r2SCAN+rVV10 gives the reaction CH3* + H* → CH4(g) (recombinative desorption) at the two atoms of one dimer (Si-CH3 and Si-H) on otherwise chlorine-terminated Si(001)-2×1 surface (calculated in a cell of 2.36 square nanometers) (remark: not checked against measurements; the reference surface relaxed to a lower form) a reaction energy ΔE with the products at infinite separation of 2.15 eV, a reaction energy (to the adsorbed products, before desorption) of 1.95 eV and an energy of desorption of the volatile reaction product of 0.20 eV.